We ran r2SCAN meta-GGA on Ga2Rh3Sc (space group Cmmm, orthorhombic) and found that its number of electrons in occupied 4p states per Ga atom is 2.1 and its centre of gravity of the occupied Ga 4p states with respect to the Fermi energy is -4.06 eV.